RPBE on r²SCAN geometries run on (100)-oriented Si slab with a 2×1 reconstruction and every dimer atom singly terminated by Cl, one impact of a neutral 5 eV Cl atom, incident along the normal, aimed at a point 0.1 Å from the highest Si atom, on a line that passes 0.75 Å from Cl 1.9 Å above the top and 0.10 Å from Si at the top, slab at 0 K (remark: not checked against measurements; one trajectory, not a mean) finished: lasting energy change (of the relaxed slab holding the Cl and whatever left it, at rest, over the untouched slab and the free projectile) = -0.68 eV